Relaxed structures from a DFT study of SiHCl3 adsorbed on Si-terminated CoSi2(111) precovered with 3.4 acac per nm²

They can include metastable forms and reference structures, such as a clean host or a free molecule. Learned potentials proposed many of the starting structures, and made any amorphous part.

A slab (C25Cl3Co48H36O10Si97), relaxed in rev-vdW-DF2 with the first 72 atoms held:
219
Lattice="13.1029 0 0 -6.5515 11.3475 0 0 0 32.5" pbc="T T F"
Si 4.368 0 6
Si 10.919 0 6
Si 1.092 1.891 6
Si 7.643 1.891 6
Si -2.184 3.783 6
Si 4.368 3.783 6
Si 1.092 5.674 6
Si 7.643 5.674 6
Si -2.184 7.565 6
Si 4.368 7.565 6
Si -5.46 9.456 6
Si 1.092 9.456 6
Co 2.184 0 6.772
Co 8.735 0 6.772
Co -1.092 1.891 6.772
Co 5.46 1.891 6.772
Co 2.184 3.783 6.772
Co 8.735 3.783 6.772
Co -1.092 5.674 6.772
Co 5.459 5.674 6.772
Co -4.368 7.565 6.772
Co 2.184 7.565 6.772
Co -1.092 9.456 6.772
Co 5.459 9.456 6.772
Si 0 0 7.544
Si 6.551 0 7.544
Si 3.276 1.891 7.544
Si 9.827 1.891 7.544
Si 0 3.783 7.544
Si 6.551 3.783 7.544
Si -3.276 5.674 7.544
Si 3.276 5.674 7.544
Si 0 7.565 7.544
Si 6.551 7.565 7.544
Si -3.276 9.456 7.544
Si 3.276 9.456 7.544
Si 2.184 0 9.088
Si 8.735 0 9.088
Si -1.092 1.891 9.088
Si 5.46 1.891 9.088
Si 2.184 3.783 9.088
Si 8.735 3.783 9.088
Si -1.092 5.674 9.088
Si 5.459 5.674 9.088
Si -4.368 7.565 9.088
Si 2.184 7.565 9.088
Si -1.092 9.456 9.088
Si 5.459 9.456 9.088
Co 0 0 9.861
Co 6.551 0 9.861
Co 3.276 1.891 9.861
Co 9.827 1.891 9.861
Co 0 3.783 9.861
Co 6.551 3.783 9.861
Co -3.276 5.674 9.861
Co 3.276 5.674 9.861
Co 0 7.565 9.861
Co 6.551 7.565 9.861
Co -3.276 9.456 9.861
Co 3.276 9.456 9.861
Si 4.368 0 10.633
Si 10.919 0 10.633
Si 1.092 1.891 10.633
Si 7.643 1.891 10.633
Si -2.184 3.783 10.633
Si 4.368 3.783 10.633
Si 1.092 5.674 10.633
Si 7.643 5.674 10.633
Si -2.184 7.565 10.633
Si 4.368 7.565 10.633
Si -5.46 9.456 10.633
Si 1.092 9.456 10.633
Si 6.591 0 12.169
Si 3.195 1.877 12.164
Si 9.743 1.875 12.182
Si 0.035 3.763 12.174
Si 6.611 3.767 12.181
Si 3.201 5.673 12.158
Si 9.745 5.66 12.175
Si 0.027 7.577 12.169
Si 6.609 7.571 12.173
Si -3.365 9.443 12.174
Si 3.192 9.472 12.177
Si -6.515 11.335 12.186
Co 4.339 7.571 12.844
Co 10.887 0.001 12.9
Co 4.332 3.773 12.866
Co 10.888 3.762 12.854
Co -2.233 7.552 12.879
Co -2.227 11.337 12.874
Co 1.064 5.684 13.106
Co 1.071 1.869 13.163
Co 7.642 1.865 13.208
Co 7.637 5.675 13.157
Co 7.64 9.441 13.214
Co 1.071 9.473 13.154
Si 5.4 5.673 13.431
Si 5.396 1.881 13.465
Si 11.948 1.886 13.543
Si -1.16 5.66 13.467
Si -1.165 9.448 13.474
Si 5.397 9.462 13.491
Si 2.235 3.78 13.699
Si 2.251 7.57 13.726
Si 8.816 3.769 13.788
Si -4.29 11.338 13.784
Si -4.28 7.561 13.861
Si 2.278 11.335 13.868
Si -1.871 3.789 15.138
Si 4.726 7.54 15.125
Si 11.175 0.029 15.231
Si 4.745 3.781 15.17
Si -1.94 7.568 15.193
Si -1.839 11.333 15.176
Si 1.563 5.676 15.409
Si 8.151 1.841 15.533
Si 1.54 1.885 15.467
Si 8.121 5.703 15.464
Si -4.988 9.431 15.52
Si 1.553 9.449 15.454
Co 5.932 1.872 15.609
Co -0.685 5.705 15.638
Co 5.908 5.674 15.575
Co -0.66 9.411 15.631
Co 5.881 9.456 15.662
Co -0.699 1.932 15.757
Co 2.625 3.777 15.949
Co 2.656 7.545 16.008
Co 2.619 0.008 16.087
Co 9.171 3.781 16.094
Co -3.951 7.584 16.346
Co 2.585 11.297 16.368
Si 3.903 1.926 16.623
Si 0.348 3.842 16.575
Si 6.882 3.76 16.56
Si -2.737 5.628 16.607
Si 0.37 7.536 16.608
Si 6.825 7.525 16.643
Si 3.825 9.378 16.553
Si -6.282 11.335 16.573
Si 0.274 11.298 16.644
Si 3.864 5.656 16.689
Si -2.637 9.466 16.715
Si 10.371 1.912 16.824
H 2.492 0.158 18
O 6.192 3.968 18.145
O 0.478 4.55 18.21
O 6.434 7.402 18.298
O 0.5 7.563 18.337
O -0.279 11.267 18.252
O 0.028 0.002 18.358
C 9.361 0.348 18.437
O 3.954 2.137 18.397
O 3.834 5.529 18.419
C -3.721 8.181 18.386
O -2.715 9.282 18.373
O 10.267 1.53 18.46
H 4.543 10.386 18.721
H -2.165 6.713 18.786
C 2.155 0.75 18.878
H 8.588 4.351 19.074
C 2.995 1.789 19.23
H -2.179 3.904 19.188
C -3.091 7.088 19.24
C 6.971 8.245 19.234
C -4.867 8.693 19.189
H 2.96 9.664 19.184
C 3.563 10.587 19.174
C 0.835 0.484 19.258
C 6.92 0.462 19.313
H -0.921 2.696 19.346
C 6.493 4.391 19.335
C -0.243 4.742 19.28
C 8.242 0.705 19.358
H 9.313 6.253 19.369
C 4.313 5.602 19.631
C 0.203 7.223 19.558
C -1.215 3.693 19.689
C 7.847 4.083 19.853
H 7.961 2.992 19.968
C -0.152 5.941 20.001
H 5.029 8.768 19.999
H -4.558 9.377 19.989
C 5.533 5.09 20.078
H 2.091 3.453 20.212
H 3.197 7.32 20.203
H -2.841 7.492 20.241
H -0.685 9.042 20.157
H 3.744 10.887 20.23
H 8.615 1.1 20.314
H 5.525 1.758 20.3
C 2.841 2.671 20.428
C 6.038 8.541 20.364
H 1.061 8.991 20.411
H 5.194 0.027 20.499
C 5.999 0.776 20.455
C 0.141 8.39 20.492
H 12.298 0.439 20.625
C 0.26 0.698 20.623
H 3.792 3.179 20.628
H 2.424 5.792 20.616
C 3.398 6.305 20.585
H -1.404 3.696 20.773
H 8.068 4.597 20.797
H 0.369 1.745 20.936
H -0.587 5.917 21.003
H 5.959 7.661 21.022
H 6.403 9.377 20.971
H 5.792 5.309 21.115
H 2.527 2.111 21.317
H 0.8 0.086 21.362
H 6.539 0.794 21.412
H -0.019 8.09 21.535
H 3.813 6.37 21.598
Cl -3.07 9.96 22.459
Cl 8.564 6.971 22.825
Si -4.211 8.793 23.688
Cl 7.099 9.723 24.025
H -3.514 8.606 24.975

A slab (C25Cl3Co48H36O10Si97), relaxed in rev-vdW-DF2 with the first 72 atoms held:
219
Lattice="13.1029 0 0 -6.5515 11.3475 0 0 0 32.5" pbc="T T F"
Si 4.368 0 6
Si 10.919 0 6
Si 1.092 1.891 6
Si 7.643 1.891 6
Si -2.184 3.783 6
Si 4.368 3.783 6
Si 1.092 5.674 6
Si 7.643 5.674 6
Si -2.184 7.565 6
Si 4.368 7.565 6
Si -5.46 9.456 6
Si 1.092 9.456 6
Co 2.184 0 6.772
Co 8.735 0 6.772
Co -1.092 1.891 6.772
Co 5.46 1.891 6.772
Co 2.184 3.783 6.772
Co 8.735 3.783 6.772
Co -1.092 5.674 6.772
Co 5.459 5.674 6.772
Co -4.368 7.565 6.772
Co 2.184 7.565 6.772
Co -1.092 9.456 6.772
Co 5.459 9.456 6.772
Si 0 0 7.544
Si 6.551 0 7.544
Si 3.276 1.891 7.544
Si 9.827 1.891 7.544
Si 0 3.783 7.544
Si 6.551 3.783 7.544
Si -3.276 5.674 7.544
Si 3.276 5.674 7.544
Si 0 7.565 7.544
Si 6.551 7.565 7.544
Si -3.276 9.456 7.544
Si 3.276 9.456 7.544
Si 2.184 0 9.088
Si 8.735 0 9.088
Si -1.092 1.891 9.088
Si 5.46 1.891 9.088
Si 2.184 3.783 9.088
Si 8.735 3.783 9.088
Si -1.092 5.674 9.088
Si 5.459 5.674 9.088
Si -4.368 7.565 9.088
Si 2.184 7.565 9.088
Si -1.092 9.456 9.088
Si 5.459 9.456 9.088
Co 0 0 9.861
Co 6.551 0 9.861
Co 3.276 1.891 9.861
Co 9.827 1.891 9.861
Co 0 3.783 9.861
Co 6.551 3.783 9.861
Co -3.276 5.674 9.861
Co 3.276 5.674 9.861
Co 0 7.565 9.861
Co 6.551 7.565 9.861
Co -3.276 9.456 9.861
Co 3.276 9.456 9.861
Si 4.368 0 10.633
Si 10.919 0 10.633
Si 1.092 1.891 10.633
Si 7.643 1.891 10.633
Si -2.184 3.783 10.633
Si 4.368 3.783 10.633
Si 1.092 5.674 10.633
Si 7.643 5.674 10.633
Si -2.184 7.565 10.633
Si 4.368 7.565 10.633
Si -5.46 9.456 10.633
Si 1.092 9.456 10.633
Si 3.195 1.875 12.164
Si 9.742 1.873 12.181
Si 0.034 3.76 12.173
Si 6.611 3.767 12.181
Si 3.201 5.671 12.158
Si 9.744 5.659 12.175
Si 0.025 7.575 12.169
Si 6.608 7.569 12.173
Si -3.366 9.441 12.174
Si 3.191 9.47 12.177
Si -6.515 11.332 12.187
Si 0.038 11.345 12.169
Co 4.338 7.568 12.844
Co 4.333 3.772 12.866
Co 10.887 3.759 12.854
Co -2.235 7.55 12.882
Co -2.228 11.334 12.873
Co 4.334 11.346 12.9
Co 1.063 5.682 13.105
Co 1.071 1.866 13.164
Co 7.641 1.863 13.207
Co 7.637 5.675 13.161
Co 7.639 9.437 13.217
Co 1.07 9.471 13.154
Si 5.4 5.672 13.434
Si 5.395 1.878 13.463
Si 11.947 1.883 13.542
Si -1.162 5.658 13.466
Si -1.167 9.446 13.475
Si 5.396 9.459 13.488
Si 2.234 3.778 13.698
Si 2.25 7.568 13.726
Si 8.815 3.767 13.788
Si -4.29 11.335 13.785
Si -4.281 7.558 13.866
Si 2.277 11.332 13.867
Si -1.873 3.784 15.136
Si 4.723 7.54 15.126
Si 11.172 0.025 15.23
Si 4.745 3.78 15.169
Si -1.944 7.564 15.196
Si -1.842 11.328 15.176
Si 1.561 5.674 15.407
Si 8.149 1.835 15.533
Si 1.54 1.882 15.466
Si 8.117 5.7 15.469
Si -4.989 9.424 15.524
Si 1.549 9.447 15.454
Co 5.93 1.866 15.606
Co -0.688 5.701 15.635
Co 5.905 5.678 15.582
Co -0.664 9.407 15.634
Co 5.879 9.452 15.658
Co -0.699 1.926 15.756
Co 2.625 3.775 15.948
Co 2.652 7.544 16.009
Co 2.617 0.004 16.089
Co 9.169 3.776 16.093
Co -3.954 7.576 16.359
Co 2.583 11.293 16.37
Si 6.878 3.754 16.546
Si 3.9 1.921 16.62
Si 0.345 3.836 16.565
Si -2.738 5.62 16.606
Si 0.367 7.531 16.608
Si 3.823 9.376 16.552
Si -6.284 11.33 16.57
Si 0.27 11.294 16.648
Si 3.861 5.654 16.693
Si 6.824 7.531 16.659
Si -2.642 9.463 16.719
Si 10.372 1.907 16.825
H 2.499 0.14 17.995
O 6.168 3.961 18.122
O 0.478 4.546 18.192
O 6.411 7.445 18.313
O 0.496 7.548 18.337
O -0.277 11.265 18.257
C 9.364 0.342 18.438
O 3.943 2.132 18.39
O 3.819 5.539 18.427
C -3.7 8.154 18.401
O -2.717 9.277 18.376
O -6.519 11.316 18.354
O 10.273 1.522 18.461
H 4.543 10.372 18.723
H -2.098 6.727 18.754
C 2.155 0.731 18.874
H 8.575 4.348 19.008
C 2.981 1.781 19.22
C -3.023 7.072 19.232
C -4.833 8.635 19.241
H 2.958 9.655 19.186
C 3.562 10.577 19.176
C 0.841 0.44 19.259
C 6.924 0.459 19.318
H -0.869 2.668 19.337
H -2.15 3.862 19.273
C 6.486 4.379 19.309
C -0.215 4.72 19.283
C 6.993 8.222 19.276
C 8.246 0.701 19.36
H 9.409 6.215 19.374
C 4.311 5.591 19.636
C 0.229 7.2 19.563
C -1.158 3.654 19.716
C 7.849 4.083 19.803
H 7.972 2.994 19.927
C -0.114 5.916 20.008
H 2.095 3.485 20.146
C 5.531 5.069 20.068
H 5.107 8.87 20.096
H -4.499 9.264 20.079
H -2.76 7.477 20.231
H -0.632 9.025 20.189
H 3.742 10.879 20.231
H 8.621 1.099 20.314
H 5.491 1.729 20.279
H 3.243 7.324 20.251
C 2.807 2.681 20.402
C 6.084 8.502 20.431
H 1.117 8.953 20.415
C 6.007 0.775 20.463
C 0.192 8.361 20.506
H 12.325 0.307 20.645
C 0.274 0.612 20.633
H 3.766 3.161 20.634
H 2.422 5.807 20.617
C 3.411 6.293 20.604
H -1.318 11.344 20.553
H 8.081 4.606 20.737
H -1.289 3.634 20.808
H 0.338 1.659 20.958
H -0.521 5.884 21.02
H 5.905 7.573 20.994
H 5.799 5.275 21.105
H 6.534 9.228 21.118
H 2.441 2.146 21.285
H 0.85 0.013 21.357
H 6.563 0.851 21.407
H 0.044 8.054 21.549
H 3.823 6.317 21.621
Cl 8.472 6.719 22.728
Cl 9.676 3.616 23.082
Si 9.689 5.516 23.84
Cl -1.5 6.244 23.786
H 9.224 5.487 25.241

A slab (C25Cl3Co48H36O10Si97), relaxed in rev-vdW-DF2 with the first 72 atoms held:
219
Lattice="13.1029 0 0 -6.5515 11.3475 0 0 0 32.5" pbc="T T F"
Si 4.368 0 6
Si 10.919 0 6
Si 1.092 1.891 6
Si 7.643 1.891 6
Si -2.184 3.783 6
Si 4.368 3.783 6
Si 1.092 5.674 6
Si 7.643 5.674 6
Si -2.184 7.565 6
Si 4.368 7.565 6
Si -5.46 9.456 6
Si 1.092 9.456 6
Co 2.184 0 6.772
Co 8.735 0 6.772
Co -1.092 1.891 6.772
Co 5.46 1.891 6.772
Co 2.184 3.783 6.772
Co 8.735 3.783 6.772
Co -1.092 5.674 6.772
Co 5.459 5.674 6.772
Co -4.368 7.565 6.772
Co 2.184 7.565 6.772
Co -1.092 9.456 6.772
Co 5.459 9.456 6.772
Si 0 0 7.544
Si 6.551 0 7.544
Si 3.276 1.891 7.544
Si 9.827 1.891 7.544
Si 0 3.783 7.544
Si 6.551 3.783 7.544
Si -3.276 5.674 7.544
Si 3.276 5.674 7.544
Si 0 7.565 7.544
Si 6.551 7.565 7.544
Si -3.276 9.456 7.544
Si 3.276 9.456 7.544
Si 2.184 0 9.088
Si 8.735 0 9.088
Si -1.092 1.891 9.088
Si 5.46 1.891 9.088
Si 2.184 3.783 9.088
Si 8.735 3.783 9.088
Si -1.092 5.674 9.088
Si 5.459 5.674 9.088
Si -4.368 7.565 9.088
Si 2.184 7.565 9.088
Si -1.092 9.456 9.088
Si 5.459 9.456 9.088
Co 0 0 9.861
Co 6.551 0 9.861
Co 3.276 1.891 9.861
Co 9.827 1.891 9.861
Co 0 3.783 9.861
Co 6.551 3.783 9.861
Co -3.276 5.674 9.861
Co 3.276 5.674 9.861
Co 0 7.565 9.861
Co 6.551 7.565 9.861
Co -3.276 9.456 9.861
Co 3.276 9.456 9.861
Si 4.368 0 10.633
Si 10.919 0 10.633
Si 1.092 1.891 10.633
Si 7.643 1.891 10.633
Si -2.184 3.783 10.633
Si 4.368 3.783 10.633
Si 1.092 5.674 10.633
Si 7.643 5.674 10.633
Si -2.184 7.565 10.633
Si 4.368 7.565 10.633
Si -5.46 9.456 10.633
Si 1.092 9.456 10.633
Si 3.204 1.868 12.162
Si 9.748 1.881 12.175
Si 0.028 3.776 12.168
Si 6.6 3.762 12.182
Si 3.202 5.671 12.159
Si 9.749 5.681 12.176
Si 0.025 7.597 12.177
Si 6.603 7.566 12.172
Si -3.363 9.445 12.176
Si 3.192 9.467 12.175
Si -6.51 11.326 12.18
Si 0.032 11.342 12.176
Co 4.332 7.568 12.847
Co 4.327 3.759 12.881
Co 10.882 3.775 12.853
Co -2.225 7.576 12.895
Co -2.228 11.33 12.879
Co 4.337 11.346 12.877
Co 1.068 1.863 13.139
Co 1.06 5.705 13.101
Co 7.639 1.862 13.172
Co 7.635 5.673 13.154
Co 7.637 9.431 13.214
Co 1.082 9.482 13.175
Si 5.395 5.669 13.427
Si 5.406 1.873 13.525
Si 11.948 1.89 13.51
Si -1.164 5.675 13.475
Si -1.146 9.452 13.55
Si 5.395 9.455 13.487
Si 2.212 3.782 13.659
Si 8.807 3.772 13.791
Si 2.259 7.579 13.767
Si -4.302 11.33 13.779
Si -4.276 7.556 13.865
Si 2.288 11.343 13.854
Si -1.869 3.797 15.122
Si 4.711 7.543 15.131
Si -1.911 11.332 15.148
Si 4.766 3.739 15.191
Si -1.931 7.616 15.216
Si 4.667 11.345 15.17
Si 1.554 1.863 15.445
Si 1.54 5.695 15.397
Si 8.119 1.865 15.451
Si 8.111 5.685 15.46
Si -4.992 9.419 15.525
Si 1.574 9.467 15.456
Co 5.904 5.644 15.563
Co 5.923 1.815 15.737
Co -0.672 1.919 15.712
Co -0.707 5.723 15.653
Co 5.887 9.44 15.657
Co -0.634 9.489 15.771
Co 2.615 3.779 15.878
Co 9.159 3.786 16.115
Co 2.643 7.546 16.073
Co -3.952 11.33 16.1
Co -3.977 7.565 16.345
Co 2.703 11.34 16.251
Si 0.353 3.835 16.515
Si 10.378 1.961 16.629
Si -2.743 5.64 16.602
Si 3.83 5.646 16.603
Si 6.807 7.491 16.622
Si -6.303 11.325 16.592
Si 3.848 1.932 16.662
Si 6.866 3.776 16.663
Si 0.35 7.533 16.654
Si 3.854 9.369 16.652
Si -2.67 9.447 16.791
Si -0.047 11.341 16.965
O 8.066 0.013 17.93
H 2.339 0.339 18.001
O 0.486 4.363 18.184
O 4.294 5.146 18.188
O 6.365 7.398 18.27
O 13.011 0.059 18.391
O 3.836 2.246 18.426
O 6.671 3.685 18.382
O 0.488 7.485 18.391
C -3.827 8.085 18.409
O -2.737 9.085 18.435
O -1.013 11.302 18.483
C 2.006 0.902 18.906
H 10.829 3.707 18.899
H -2.444 6.472 18.931
C -4.966 8.717 19.14
H 3.776 10.876 19.142
C 8.279 0.115 19.232
C 2.842 1.947 19.241
H -0.997 2.531 19.211
C -0.358 4.578 19.178
C 6.855 8.319 19.154
C 0.706 0.573 19.292
H 10.063 1.254 19.305
H 8.939 6.148 19.318
C -3.38 6.921 19.291
C 4.49 5.502 19.418
H 3.359 7.295 19.406
C -1.359 3.525 19.502
C 9.69 0.271 19.65
C 6.604 4.162 19.599
C 0.193 7.031 19.578
H 4.958 9.199 19.62
C -0.66 11.319 19.735
C -0.297 5.755 19.914
H -4.662 9.469 19.879
H 8.677 3.892 20.002
H 2.476 5.885 19.985
C 3.459 6.384 20.027
C 7.226 0.087 20.133
H 2.009 3.707 20.118
C 5.602 4.996 20.105
C 5.836 8.778 20.139
H -3.202 7.282 20.326
C 2.677 2.875 20.402
H -2.516 10.501 20.368
C 7.709 3.681 20.488
H -0.453 8.843 20.476
H 7.642 2.585 20.597
H -1.647 3.544 20.564
C 0.312 8.069 20.648
H 1.291 8.571 20.57
H 9.789 0.196 20.741
H 12.211 0.416 20.713
C 0.155 0.735 20.678
H 3.653 3.309 20.657
H 5.482 7.921 20.733
C -1.756 11.204 20.742
H 6.254 9.518 20.829
H 4.31 0.833 20.892
H -0.788 5.719 20.891
H 0.216 1.781 21.009
H 3.684 6.654 21.068
H 7.455 0.111 21.197
H 5.705 5.282 21.152
H 2.257 2.372 21.281
H 0.744 0.135 21.391
H 7.682 4.15 21.479
H 0.189 7.648 21.654
H -1.36 10.871 21.711
Cl 7.573 7.059 22.777
Cl -2.797 5.145 23.033
Cl -2.545 8.473 23.222
Si -3.713 6.86 23.679
H -3.887 6.782 25.143

A slab (C25Cl3Co48H36O10Si97), relaxed in rev-vdW-DF2 with the first 72 atoms held:
219
Lattice="13.1029 0 0 -6.5515 11.3475 0 0 0 32.5" pbc="T T F"
Si 4.368 0 6
Si 10.919 0 6
Si 1.092 1.891 6
Si 7.643 1.891 6
Si -2.184 3.783 6
Si 4.368 3.783 6
Si 1.092 5.674 6
Si 7.643 5.674 6
Si -2.184 7.565 6
Si 4.368 7.565 6
Si -5.46 9.456 6
Si 1.092 9.456 6
Co 2.184 0 6.772
Co 8.735 0 6.772
Co -1.092 1.891 6.772
Co 5.46 1.891 6.772
Co 2.184 3.783 6.772
Co 8.735 3.783 6.772
Co -1.092 5.674 6.772
Co 5.459 5.674 6.772
Co -4.368 7.565 6.772
Co 2.184 7.565 6.772
Co -1.092 9.456 6.772
Co 5.459 9.456 6.772
Si 0 0 7.544
Si 6.551 0 7.544
Si 3.276 1.891 7.544
Si 9.827 1.891 7.544
Si 0 3.783 7.544
Si 6.551 3.783 7.544
Si -3.276 5.674 7.544
Si 3.276 5.674 7.544
Si 0 7.565 7.544
Si 6.551 7.565 7.544
Si -3.276 9.456 7.544
Si 3.276 9.456 7.544
Si 2.184 0 9.088
Si 8.735 0 9.088
Si -1.092 1.891 9.088
Si 5.46 1.891 9.088
Si 2.184 3.783 9.088
Si 8.735 3.783 9.088
Si -1.092 5.674 9.088
Si 5.459 5.674 9.088
Si -4.368 7.565 9.088
Si 2.184 7.565 9.088
Si -1.092 9.456 9.088
Si 5.459 9.456 9.088
Co 0 0 9.861
Co 6.551 0 9.861
Co 3.276 1.891 9.861
Co 9.827 1.891 9.861
Co 0 3.783 9.861
Co 6.551 3.783 9.861
Co -3.276 5.674 9.861
Co 3.276 5.674 9.861
Co 0 7.565 9.861
Co 6.551 7.565 9.861
Co -3.276 9.456 9.861
Co 3.276 9.456 9.861
Si 4.368 0 10.633
Si 10.919 0 10.633
Si 1.092 1.891 10.633
Si 7.643 1.891 10.633
Si -2.184 3.783 10.633
Si 4.368 3.783 10.633
Si 1.092 5.674 10.633
Si 7.643 5.674 10.633
Si -2.184 7.565 10.633
Si 4.368 7.565 10.633
Si -5.46 9.456 10.633
Si 1.092 9.456 10.633
Si 6.585 0.007 12.17
Si 3.201 1.875 12.165
Si 9.743 1.875 12.185
Si 0.032 3.759 12.173
Si 6.615 3.767 12.183
Si 3.201 5.674 12.158
Si 9.745 5.656 12.175
Si 0.021 7.575 12.167
Si 6.606 7.574 12.174
Si -3.369 9.447 12.175
Si 3.193 9.479 12.179
Si -6.517 11.333 12.186
Co 10.886 0.006 12.906
Co 4.341 3.773 12.851
Co 10.888 3.757 12.859
Co -2.24 7.55 12.879
Co 4.335 7.575 12.852
Co -2.229 11.34 12.873
Co 1.08 1.863 13.135
Co 1.06 5.681 13.092
Co 1.064 9.476 13.14
Co 7.638 1.87 13.208
Co 7.638 5.678 13.158
Co 7.636 9.441 13.212
Si 5.401 5.677 13.43
Si 5.394 1.878 13.489
Si -1.162 5.66 13.469
Si -1.172 9.449 13.466
Si 5.398 9.467 13.504
Si 11.958 1.886 13.56
Si 2.239 3.78 13.7
Si 2.237 7.572 13.711
Si 8.815 3.768 13.796
Si -4.29 11.324 13.818
Si -4.285 7.563 13.866
Si 2.272 11.34 13.866
Si -1.877 3.784 15.146
Si 4.742 3.813 15.135
Si 4.724 7.549 15.139
Si 11.175 0.045 15.246
Si -1.951 7.559 15.191
Si -1.884 11.326 15.167
Si 1.524 1.886 15.41
Si 1.56 5.671 15.395
Si 1.529 9.457 15.44
Si 8.113 1.85 15.536
Si 8.112 5.703 15.468
Si -5.008 9.427 15.527
Co -0.691 5.704 15.638
Co 5.903 5.69 15.579
Co -0.682 9.406 15.621
Co 5.877 1.865 15.666
Co 5.868 9.476 15.684
Co -0.702 1.941 15.791
Co 2.64 3.777 15.968
Co 2.638 7.555 15.984
Co 9.156 3.776 16.104
Co -3.985 11.32 16.128
Co -3.958 7.576 16.352
Co 2.552 11.311 16.351
Si 3.811 1.935 16.538
Si 3.804 9.394 16.531
Si 0.362 3.844 16.587
Si 6.856 3.768 16.562
Si -2.745 5.621 16.608
Si 0.361 7.539 16.604
Si 0.242 11.277 16.647
Si 0.28 0.011 16.661
Si 3.849 5.665 16.701
Si 6.821 7.539 16.662
Si -2.66 9.455 16.712
Si 10.357 1.906 16.843
O 3.123 1.023 17.977
O 6.153 4.003 18.147
O 0.472 4.647 18.177
O 6.433 7.422 18.317
O 0.477 7.607 18.334
O -0.296 11.166 18.261
O 0.063 0.001 18.402
C 9.28 0.352 18.419
O 3.865 5.725 18.446
C -3.689 8.168 18.395
O -2.721 9.301 18.369
O 10.253 1.476 18.474
H -2.068 6.758 18.729
H 4.377 10.289 18.76
H 3.151 3.57 18.936
H 8.581 4.397 18.993
H 2.727 9.609 18.999
C 2.737 1.548 19.119
C 3.362 10.498 19.139
C -2.993 7.091 19.217
C -4.821 8.634 19.24
C 6.864 0.415 19.317
C 8.164 0.756 19.328
H 4.581 2.615 19.343
C 6.496 4.45 19.323
C -0.162 4.777 19.302
C 7.015 8.192 19.285
H -0.687 2.714 19.353
H -2.056 3.823 19.369
H 9.453 6.226 19.365
C 0.426 0.508 19.55
C 3.514 2.727 19.562
C 0.234 7.257 19.568
C 4.334 5.686 19.664
C -1.034 3.667 19.763
C 7.864 4.153 19.803
C 1.615 1.173 19.855
H 7.981 3.066 19.945
C -0.069 5.973 20.029
C 5.549 5.137 20.086
H -4.496 9.279 20.068
H 4.918 0.39 20.225
H -2.725 7.498 20.214
H 5.142 8.811 20.168
H -0.676 9.054 20.194
H 3.44 10.685 20.229
H 11.577 0.983 20.261
H 8.537 1.188 20.269
H 3.186 7.346 20.355
H 1.079 9.044 20.395
C 5.96 0.583 20.511
C 0.176 8.423 20.503
C 6.127 8.421 20.465
C 12.479 0.468 20.623
H 3.357 2.967 20.621
H 8.112 4.692 20.724
H 2.452 5.773 20.667
C 3.413 6.313 20.664
H 1.606 1.623 20.849
H 5.63 10.787 20.842
H 6.041 1.593 20.942
H -1.103 3.621 20.859
H 5.952 7.469 20.984
H 5.81 5.308 21.131
H -0.434 5.931 21.057
H 6.608 9.101 21.178
H -0.326 11.214 21.305
H -0.268 0.94 21.547
H 0.055 8.116 21.55
H 3.834 6.316 21.677
Cl 8.575 6.838 22.734
Cl 9.879 3.777 23.054
Si 9.812 5.661 23.849
Cl -1.404 6.459 23.847
H 9.322 5.589 25.239
